crystal  space group  system  functional  remark  result
B2 TiRu  -  -  AM05  -  K0 237 GPa
Nb2CN  P-3m1  ordered P-3m1 structure with 25% unlike-atom pairs  r2SCAN meta-GGA  doubtful: it includes the strain energy of another functional's geometry  energy measured from that of the P-3m1 ordering with an unlike-pair fraction of 8% -21.29 meV per atom